Crystal	Case	Functional	Remark	Result
splitting of adsorbed cyclo[C(CH2CH3)(SiH2)CHCHCHCH] into surface-bound ethylcyclopentadienyl and SiH2 on the nickel-terminated (100) face of δ-phase Ni2Si (lattice constants b < a < c)	-	r2SCAN+rVV10//rev-vdW-DF2	the same calculation in rev-vdW-DF2 missed its lab check	activation energy from the adsorbed reactant 1.07 eV
reaction MoF* → Mo* + F* on Mo/Si-terminated tetragonal MoSi2(110)	-	rev-vdW-DF2	this method missed its lab check	activation energy from the adsorbed reactant 0.97 eV
the reaction Ti(C6H6)2* → Ti(cyclo[CCHCHCHCHCH])(C6H6)* + H* on Si-terminated C54-TiSi2(111) precovered with 15.4 Si per nm²	1.82 nm² cell	rev-vdW-DF2	this method missed its lab check on clean surfaces' barriers; the surface itself rearranges; the barrier may be too high, as the path starts above the reactants' lowest state; the layer is metastable; the barrier may be too low, as DFT didn't follow the whole path	activation energy from the adsorbed reactant 0.86 eV
*CH3CH2I → *CH3CHI + *H over Ir(111)	-	rev-vdW-DF2	this method missed its lab check; a reactant or product has no intact minimum	activation energy from the adsorbed reactant 0.80 eV; TS energy vs. gas-phase reactant -0.37 eV
dissociation of adsorbed Si3H8 into adsorbed SiH3SiHSiH3 and an adsorbed H atom on Si-terminated PtSi(011) (axes b < a < c)	-	optB88-vdW//rev-vdW-DF2	the same calculation in rev-vdW-DF2 missed its lab check	activation energy from the adsorbed reactant 0.21 eV; TS energy vs. gas-phase reactant -0.38 eV
the reaction SiCl2(CH3)2* → SiCl(CH3)2* + Cl* on Ru(0001)	-	optB88-vdW//rev-vdW-DF2	the same calculation in rev-vdW-DF2 missed its lab check	activation energy from the adsorbed reactant 0.67 eV; TS energy vs. gas-phase reactant -0.10 eV
reaction Cu(dmap)2* → Cu(CH3N(CH3)CH2CH(CH2)O)(dmap)* + H* on Al-terminated θ-CuAl2(001)	dmap: 1-dimethylamino-2-propoxide	rev-vdW-DF2	this method missed its lab check	activation energy from the adsorbed reactant 1.60 eV; TS energy vs. gas-phase reactant -2.99 eV
dissociation of adsorbed CH3CCHC into adsorbed CH2CCHC and H on the Ni/Si-terminated NiSi(111) surface	-	r2SCAN+rVV10//rev-vdW-DF2	the same calculation in rev-vdW-DF2 missed its lab check	activation energy from the adsorbed reactant 1.27 eV
SiH2N(CH3)2(ads) → N(CH3)2(ads) + SiH2(ads) on NiSi2(111) with Si termination	-	RPBE//rev-vdW-DF2	-	activation energy from the adsorbed reactant 0.30 eV
*CHNH → *CNH + *H over Mo(111)	-	rev-vdW-DF2	this method missed its lab check	activation energy from the adsorbed reactant 0.32 eV
dissociation of adsorbed CHNH into adsorbed HCN and H on the Al/Sc-terminated Al3Sc(111) surface	-	r2SCAN+rVV10//rev-vdW-DF2	the same calculation in rev-vdW-DF2 missed its lab check	activation energy from the adsorbed reactant 1.29 eV
splitting of chemisorbed HCN into adsorbed CH and a nitrogen adatom on Si-terminated TaSi2(10-12)	-	rev-vdW-DF2	this method missed its lab check	activation energy from the adsorbed reactant 0.87 eV; TS energy vs. gas-phase reactant -1.21 eV